Crystal & Space group & Case & Method & Result \\
\hline
Ce$_{2}$N$_{2}$Te & P$\bar{3}$m1, trigonal & - & DFT (PBEsol) & harmonic mean of the directional hole effective masses 0.942 m₀; G$_{H}$ 51.54 GPa; polycrystalline Young's modulus (Hill) 132.4 GPa; elastic constant C$_{11}$ 167.9 GPa; elastic constant C$_{12}$ 84.51 GPa \\
GaPSSe$_{3}$ & P1, triclinic & - & DFT (PBEsol) & CBM effective mass 0.65 m₀ \\
HZO (HfZrO$_{4}$) & Cmmm, orthorhombic & pressure: 6 GPa & PET-OMAD-S (machine-learned potential) & mean atomic volume 12.2 A^3/atom \\
Sr$_{3}$OS$_{2}$ & P$\bar{3}$m1, trigonal & - & mBEEF & calculated band gap E$_{g}$ 3.28 eV \\